First-principles data

Ge5Si2 [Cm] / hybrid DFT (HSE06) / theoretical widest gap in the density of states around E_F: 0.984 eV / theoretical E_gap (HOMO-LUMO): 0.984 eV
Cs2IrCl4Br2 [I4/mmm] / SCAN+rVV10 / N(E) within ~0.4 eV of E_F: 0.564 states/eV per atom / spin polarization near the Fermi level: -45.56 % / highest spin magnetic moment among all atomic sites: 0.605 Bohr magnetons
Y3Zn4Al7 [C2/m], point defect Ga_{Zn} (9-fold site), 1 in 12 / DFT (r2SCAN) / N(E) within ~0.4 eV of E_F: 0.334 states/eV per atom
ScHf5Si4 [P4/m], point defect V_{Si}^0, 40-atom cell, from the pure elements / DFT (r2SCAN) / E_form: 3.49 eV
Rb2TaF2Br4 [C2/m], (110) surface, 5.9 Å film / DFT (PBEsol) / N(E) within ~0.2 eV of E_F: 0.542 states/eV per atom
MgZnSe2 [Cm] / DFT (LDA) / theoretical widest gap in the density of states around E_F: 1.481 eV / theoretical E_gap (HOMO-LUMO): 1.481 eV
Hf5CN4 [C2/m], (110) surface, 9.1 Å film / DFT (PBEsol) / N(E) within ~0.2 eV of E_F: 0.329 states/eV per atom
Pt2Co3Ni2Al7 [P2/m] / BEEF-vdW (remark: doubtful) / mixing enthalpy with respect to P2/m Pt2Ni5Al7 and P2/m Pt2Co5Al7: 10.87 meV/atom
In2B2As3Sb [Cm], (010) surface, 5.6 Å film / DFT (r2SCAN) / average nearest-neighbor distance: 2.239 Å / vertical distance between the film's topmost and bottommost nuclei: 4.628 Å / shortest interatomic distance: 2.026 Å
Au3Sn2Ge2 [C2/m], (001) surface, 12.5 Å film / PET-OMat-S (machine-learned potential) / surface energy γ: 0.56 J/m^2
La2AuCu4Sn3 [C222] / DFT (PBEsol) / N(E) within ~0.4 eV of E_F: 0.455 states/eV per atom
MgAgCl3 [P21/m], point defect V_{Ag}^0, 40-atom cell / DFT (PBEsol) (remark: doubtful: the moment doesn't fit the electron count, so bands are partly filled on this k-mesh) / theoretical widest gap in the density of states around E_F: 2.824 eV / theoretical E_gap (HOMO-LUMO): 0.000 eV
HfCoSi [Pnma], point defect W_{Hf}, 25% W / hybrid DFT (HSE06) / N(E) within ~0.4 eV of E_F: 0.359 states/eV per atom
HfTaSn2S8 [C2/m], point defect Sb_{Sn}, 1 in 4 / r2SCAN+D3(BJ) / substitutional energy: 1.26 eV
RuFeIr3 [C2/m], (100) surface, 9.7 Å film / DFT (LDA) / workfunction: 4.85 eV
KRh2P2 [I4/mmm], (101) surface, 7.4 Å film / vdW-DF3-opt1 (remark: doubtful: it includes the strain energy of another functional's geometry) / surface energy γ: 1.20 J/m^2
Sc4GeTe4 [C2/m], (110) surface, 7.6 Å film / DFT (PBEsol) / surface energy γ: 1.07 J/m^2
PtSnMoS6 [P312], two-dimensional (2D) nanosheet, 3 layers / DFT (LDA) / theoretical E_g^dir: 0.261 eV
Ir2Si [Pnma] / AM05 / N(E) within ~0.4 eV of E_F: 0.490 states/eV per atom
GeI2 [P63mc], two-dimensional (2D) nanosheet, 2 layers / r2SCAN+rVV10 / average nearest-neighbor distance: 3.001 Å / vertical height h between the lowest and highest atoms: 10.43 Å / average interlayer spacing: 6.934 Å
YAgZrS4 [Imma] / SCAN / effective mass of electrons: 0.35 m0
Ni2CuTe6 [C2/m] / rVV10 / volume per atom: 24.3 Å³/atom
BaZn2Sb2, (100)-oriented slab, about 13 Å thick (on the ordered crystal's own axes), with Hg for the outermost Zn / hybrid DFT (HSE06) / theoretical VBM–CBM gap: 0.00 eV
SrLaCu2As2 [P-3m1] / SG4 / N(E) within ~0.4 eV of E_F: 0.365 states/eV per atom
EuAuAs [P63/mmc], (11-20) surface, 4.4 Å film / HISS / highest spin magnetic moment among all atomic sites: 6.952 Bohr magnetons
Ca3HfZr2N6 [C2/m], point defect As_{N} (next to 3 Ca, 2 Hf and 1 Zr), 1 in 18 / DFT (r2SCAN) / a-axis length: 14.88 Å / cell length b: 3.342 Å / unit cell dimension c: 6.861 Å / average distance from the impurity site to the 6 nearest atoms: 2.578 Å / change in cell volume per atom: 3.924 %
HfZrGe2O8 [Pm], neutral O vacancy (site 6 of 8), 24-atom cell, from the pure elements / DFT (PBEsol) / E_form: 4.48 eV
TeP2O6ClF [P3] / HSE06+D3 / volumetric mass density: 3.000 g/cc / average nearest-neighbor distance: 1.616 Å / a-axis length: 5.183 Å / mean shortest distance from F to any other atom: 1.539 Å / mean shortest distance from Cl to any other atom: 1.975 Å
Ta2Nb3C4 [C2/m], point defect Ta_{Nb}^0 (6-fold site), 27-atom cell / DFT (r2SCAN) / mean outward displacement of first-shell atoms from the defect site: -0.012 Å / maximum host-atom displacement: 0.012 Å
LaNb2O6 [C2/m] / SevenNet-l3i5 (machine-learned potential) / compression modulus: 121 GPa
φ-AgIn2, point defect Ru_{In}, 1 in 16 / DFT (r2SCAN) / a-axis length: 6.841 Å / unit cell dimension c: 5.698 Å / change in cell volume per atom: -0.953 %
NbNi2 [I4/mmm] / PBEsol+DMFT / theoretical VBM–CBM gap: 0.00 eV